amorphous InGaZnO₄, 12 O atoms (those within 4 Å of the defect) at an O vacancy (charge 0; the missing O was bonded to 2 In and 1 Ga; nearest metals In at 1.4 Å, Ga at 1.7 Å, In at 2.2 Å, Ga at 3.7 Å and Ga at 3.7 Å); r2SCAN meta-GGA (remark: not checked against measurements; a learned potential made the glass); mean O 1s binding energy shift in the initial-state approximation, relative to the same atoms without the defect: 0.12 eV